First-principles data

r2SCAN+rVV10 run on amorphous SiO2 with 4.1 OH groups/nm², surface O atom (bonded to Si, and to In of the adsorbate; 0.4 Å below the adsorbate-free surface's top heavy atom; one of 2 alike) beside the adsorbed product of the step O-H* + O-InMe2* → (O)2InMe* + CH4 (earlier: InMe3 binds at O-H and loses Me as CH4), coverage 0.69 per nm² (remark: one small patch, and a learned potential made the glass; the surface is metastable, as it has a lower form; the product may have lower forms) finished: O-Si bond distance = 1.60 Å, distance from surface O to the bonded In atom of the adsorbate = 2.01 Å